Calculated properties

Compound	Symmetry	Method	Result
CaVF6	P-1	r2SCAN+U	hole effective mass at 31° from the c axis 11 m_0; hole effective mass at 40° from the a* axis 32 m_0; mh* (36° from b) 46 m_0
C₇H₇N₁₃O₇	P1̄	r2SCAN+rVV10	effective hole mass 3° away from the [11̄1̄] direction 1.3 m_0; effective hole mass 20° away from the [110] direction 19 m_0; effective hole mass 8° away from the [11̄1] direction 35 m_0
ZrO2	Pbca	r2SCAN meta-GGA	hole mass parallel to the c-axis 1.8 m_0; b-axis hole mass mh,b 2.0 m_0; a-axis hole effective mass 2.4 m_0
Hf2ON2	P1	r2SCAN meta-GGA	effective mass of holes in the [101] direction 1.3 m_0; effective hole mass 4° away from the [110] direction 1.6 m_0; effective hole mass 4° away from the [011] direction 6.1 m_0
UK₂O₃S	Immm	r2SCAN meta-GGA	b-axis hole mass mh,b 2.1 m_0; a-axis hole effective mass 8.3 m_0; hole mass parallel to the c-axis 43 m_0
C₁₈H₁₈ClNO	P1̄	r2SCAN+rVV10	hole eff. mass (10° from a) 23 m_0
Rb2SrI2Cl2	I4/mmm	r2SCAN+rVV10	ab-plane hole mass 3.3 m_0; hole mass parallel to the c-axis 4.8 m_0
CrCoS₃	P2₁/m	r2SCAN meta-GGA	hole effective mass at 8° from the c axis 0.90 m_0; b-axis hole mass mh,b 1.4 m_0; hole effective mass at 8° from the a* axis 2.1 m_0
AcCsSe₂	R3̄m	r2SCAN+rVV10	ab-plane hole mass 1.3 m_0; hole mass parallel to the c-axis 2.5 m_0
AgCs₄IBr₂	P2/m	r2SCAN+rVV10	b-axis hole mass mh,b 1.3 m_0; effective hole mass 12° away from the [101̄] direction 15 m_0
NdKGeS₄	P2₁	r2SCAN+rVV10	b-axis hole mass mh,b 0.32 m_0; hole eff. mass (5° from a) 4.2 m_0; hole effective mass at 5° from the c* axis 20 m_0
Hf3ZrO8	P-1	r2SCAN meta-GGA	hole mass parallel to the c-axis 1.5 m_0; mh* (2° from b) 2.2 m_0; mh* (⊥ bc plane) 16 m_0
Sm₂CeRb₂Se₆	C2/m	r2SCAN+rVV10	a-axis hole effective mass 0.96 m_0; b-axis hole mass mh,b 1.1 m_0; mh* (⊥ ab plane) 9.9 m_0
MnTl₂CsCl₅	I4/mcm	r2SCAN+U+rVV10	ab-plane hole mass 0.93 m_0; hole mass parallel to the c-axis 26 m_0
C12H18N4O	P-1	r2SCAN+rVV10	effective hole mass 6° away from the [11̄1] direction 3.2 m_0; effective hole mass 16° away from the [11̄1̄] direction 10 m_0
NiLuRbO₃	Cmcm	r2SCAN+U	hole mass parallel to the c-axis 1.5 m_0; a-axis hole effective mass 6.8 m_0; b-axis hole mass mh,b 7.5 m_0
Li4Ce3Se8	R-3m	r2SCAN+rVV10	ab-plane hole mass 1.1 m_0; hole mass parallel to the c-axis 1.2 m_0
UY₂Ca₃As₆	C2/m	r2SCAN+rVV10	effective hole mass 15° away from the [101] direction 0.82 m_0; b-axis hole mass mh,b 2.5 m_0; effective hole mass 14° away from the [101̄] direction 2.7 m_0
NaNpBr5	C2/c	r2SCAN+rVV10	hole eff. mass (3° from a) 7.1 m_0; b-axis hole mass mh,b 8.1 m_0; hole effective mass at 3° from the c* axis 32 m_0
TaAg₃S₄	Pmn2₁	r2SCAN meta-GGA	b-axis hole mass mh,b 0.76 m_0; a-axis hole effective mass 0.98 m_0; hole mass parallel to the c-axis 1.3 m_0
C₆H₆ClN₃	P2₁/c	r2SCAN+rVV10	hole eff. mass (10° from a) 1.7 m_0; hole effective mass at 10° from the c* axis 3.1 m_0; b-axis hole mass mh,b 22 m_0
Mn₂LuO₅	Pbam	r2SCAN+U	hole mass parallel to the c-axis 4.3 m_0; a-axis hole effective mass 5.4 m_0
NpCsTeSe	R3m	r2SCAN+rVV10	ab-plane hole mass 0.67 m_0
WO₃	Pm	r2SCAN meta-GGA	b-axis hole mass mh,b 3.4 m_0; effective hole mass 11° away from the [101] direction 4.4 m_0; effective hole mass 8° away from the [101̄] direction 14 m_0